crystal & system & theory & ⁶⁹Ga nuclear quadrupole coupling eQV_zz/h [MHz] & Voronoi atomic spin population ρ [electrons] \\
\hline
wurtzite gallium mononitride & Va_Ga–In_Ga, charge -1, spin 1, about Cs symmetry, nucleus: Ga with 4 N at 1.87 to 1.97 Å, 3.86 Å from the atom with the most spin & DD-PBE0 on HSE06 geometries & -26.1 & -0.002 \\